Simulation summary

At the MACE-MPA-0 (machine-learned potential) level, MgS5Zn4 (#44) shows a B0 of 68 GPa. At the GGA-PBEsol level, AlB2P2As (P3m1) shows a B0 of 108 GPa.